In experiments on Rh (Fm-3m), the bulk modulus is 270.4 GPa (298 K, isothermal).
Task: estimate the DFT-PBEsol result for face-centered cubic Rh.
Answer: bulk modulus K 298 GPa